Compound & Symmetry & Case & Functional & Remark & Result \\
\hline
Al$_{2}$Fe$_{3}$Sn & P4/mmm & in the unit cell of Fe$_{3}$GaAl$_{2}$ & r²SCAN & doubtful: it relaxed to a cell whose proportions differ from the given one's by over 8% & DOS within ~0.2 eV of E$_{F}$ 0.693 states/eV per atom; spin polarisation of the electronic states near the Fermi level -44.76 %; largest on-site spin moment 2.049 μB \\
NiTiV & I4mm & - & r2SCAN+rVV10 & - & DOS within ~0.2 eV of E$_{F}$ 1.015 states/eV per atom; Fermi velocity averaged over the Fermi surface 2.456 10⁵ m/s; isotropically averaged Drude plasma energy 4.279 eV; intraband plasma energy for polarisation parallel to the basal plane 4.063 eV; Drude plasma energy ħω_p along the c axis 4.681 eV; direction-averaged ρλ 8.671 10⁻¹⁶ Ω m² \\
Ag$_{7}$Sn & Fm$\bar{3}$m & - & PBEsol & - & DOS within ~0.2 eV of E$_{F}$ 0.250 states/eV per atom \\
WTa2Pt & P4/mmm & - & PBEsol & - & DOS within ~0.2 eV of E$_{F}$ 0.792 states/eV per atom; Fermi velocity averaged over the Fermi surface 3.954 10⁵ m/s; Voigt–Reuss–Hill shear modulus 86.22 GPa; Young's modulus (Voigt–Reuss–Hill average) 233.4 GPa; C$_{11}$ 381.4 GPa; C$_{12}$ 170.6 GPa \\